DFT results

AlN(10-10) + 13.0 H/nm² (adsorbed on the bare surface), removal of one surface atom as NH3(g), 0.93 nm² slab cell by HSE06//r²SCAN+rVV10 (remark: not checked against measurements; an upper bound) => lowest-energy removal cost among the sites examined, any ligands taken off the surface 5.67 eV
F-substituted In2O3 (Ia-3, 4.17% of the O sublattice, dopant concentration 1.9×10²¹ cm⁻³), periodically doped with neutral impurities, r2SCAN cell parameters from before doping, excluding SOC by r²SCAN (remark: not checked against measurements) => number of free electrons donated by each dopant atom 1
gas-phase SiH3⁺ formation via e⁻ + SnH3(SiH3) → SnH3 + SiH3⁺ + 2e⁻ by ωB97M-V//ωB97X-D3(BJ) (remark: not checked against measurements) => thermodynamic energy threshold E_thr at 0 K 10.82 eV
Sr–Pb pair (neutral atoms, isolated), lowest state found, E(AB) − E(A) − E(B) by scalar-relativistic CCSD(T) (remark: not checked against measurements) => interaction energy ΔE_int at 1 Å 286.4 eV
N on O's site in a stack of amorphous HfO2 between TaN(001) electrodes with 4.8 more O per nm², 2.1 Å from the electrode's outer plane at interface 1, at a site bonded to 2 Hf + 1 Ta, 8.0×10¹³ per cm² by PBEsol (remark: one site in one model) => number of electrons the electrode gains from the defect, from Bader analysis -0.29, Bader charge of the N atom -1.49 e
bare Ru(0001), reaction HfCl4 → HfCl3* + Cl* at a full inhibitor layer of butanoic acid (bound by nPrCOOH → C4H7O2* + ½ H2; 6.3 per nm²), less one molecule per cell,, 1.57 nm² cell, gas at 10 Pa by transition-state theory on rev-vdW-DF2//r²SCAN+rVV10 (remark: not checked against measurements; from a constrained structure, not a true saddle; the inhibitors move aside, over an unknown barrier; the top may be a constrained point on the way into the layer; with estimated vibrations) => activation energy for reaction out of the adsorbed state from the Arrhenius equation at 250 °C 0.96 eV, log10 of the rate constant from the adsorbed state in s⁻¹ at 250 °C 2.8, log10 of the fraction of impinging molecules that react at 250 °C -11.9
adsorption structure of W(CO)6 on dehydrated a-SiO2 bearing 1.4 free OH nm⁻² and strained, surface-exposed silicon atoms, molecular adsorption, coverage 0.69 nm⁻² by HSE06-D3//r²SCAN+rVV10 (remark: the same calculation in r2SCAN+rVV10 missed its lab check; one small patch, and a learned potential made the glass; the surface is metastable, as it has a lower form) => energy of adsorption, negative when adsorption is favorable -0.80 eV
clean copper (111) surface, bis(ethylcyclopentadienyl)ruthenium adsorbed on a full inhibitor layer of 2,2,6,6-tetramethyl-3,5-heptanedione (enol) (bound by Hthd → C11H19O2* + ½ H2; 1.3 per nm²), less one molecule per cell,, in-plane cell area 1.48 nm² by r²SCAN+rVV10 (remark: not checked against measurements; the inhibitors move aside, over an unknown barrier) => molecular ΔE_ads (negative for binding) -1.18 eV
the gas-phase reaction Sc(NMe2)3 → Sc(NMe2)2 + NMe2 by CCSD(T)//PBE0-D3(BJ) (remark: not checked against measurements) => bond dissociation enthalpy (BDE) at 298 K 375.5 kJ/mol
CH2NH adsorbed on Ni-terminated δ-Ni2Si(100) (axes b < a < c) by r²SCAN+rVV10//rev-vdW-DF2 (remark: the same calculation in rev-vdW-DF2 missed its lab check on binding energies) => ΔG of adsorption at 200 °C and a pressure of 10 Pa, harmonic adsorbate model -0.46 eV, ΔG of adsorption at 300 °C and a pressure of 10 Pa, harmonic adsorbate model -0.19 eV, ΔG of adsorption at 400 °C and a pressure of 10 Pa, harmonic adsorbate model 0.07 eV
reduced-density amorphous InGaZnO4 (ρ = 5.24 g cm⁻³), O atom (bonded to 2 In and 2 Zn; 3.20 Å from the defect) at an O vacancy (charge +2; the missing O was bonded to 2 In and 1 Zn; nearest metals In at 2.0 Å, In at 2.1 Å, Zn at 2.3 Å, Ga at 3.1 Å and Zn at 3.2 Å) by r²SCAN (remark: not checked against measurements; a learned potential made the glass; includes a lasting rearrangement of the glass; without the cell's charged background, about 0.2 eV higher per unit of positive charge; with the core hole its sign may differ) => initial-state chemical shift of the O 1s binding energy from its mean in the defect-free film 0.13 eV, initial-state O 1s core-level binding energy shift relative to the same atom in the defect-free structure 0.42 eV
monoclinic ZrO2 [P21/c], Si migration by the interstitial mechanism, path: the lowest for long-range travel within one plane, charge +4 by r²SCAN (remark: not checked against measurements) => diffusion barrier at -1.5% volume change under isotropic (hydrostatic) strain 2.107 eV, diffusion barrier at +1.5% volume change under isotropic (hydrostatic) strain 2.353 eV, diffusion barrier at -2% equibiaxial strain in the (001) plane 2.389 eV, diffusion barrier at +2% equibiaxial strain in the (001) plane 2.051 eV, E_m under [100] uniaxial stress at -1% strain 2.080 eV, E_m under [100] uniaxial stress at +1% strain 2.395 eV
the gas-phase ion-pair formation e⁻ + CH2ClCH2Cl → CH2ClCHCl⁺ + H⁻ + e⁻, parent molecule: 1,2-dichloroethane by B2GP-PLYP-D3(BJ)//ωB97X-D3(BJ) (remark: not checked against measurements) => thermodynamic energy threshold E_thr at 0 K 11.68 eV
dissociation of adsorbed ZnF into adsorbed Zn and F on Mo(110) by optB88-vdW//rev-vdW-DF2 (remark: the same calculation in rev-vdW-DF2 missed its lab check; the saddle is mainly another motion than the bond's breaking) => activation barrier relative to the adsorbed reactant 0.04 eV
YIr3B2 [P6/mmm], r2SCAN structure by r²SCAN+SOC => average Fermi velocity 5.55 ×10⁵ m/s
m-HfO2, Co at an interstitial site, lowest-energy configuration for each charge state by DD-r²SCAN (remark: the supercell may bias an open shell's anisotropy; not checked against measurements) => lowest eigenvalue of the elastic dipole tensor in charge state +2, with the Fermi level at the VBM (positive for lattice expansion) -0.1 eV, intermediate principal value of the force dipole tensor (elastic dipole, positive for dilation of the crystal) in the +2 charge state, E_F at the valence band top 7.5 eV, maximum principal elastic dipole, charge +2, E_F − E_VBM = 0 (positive for expansion) 13.1 eV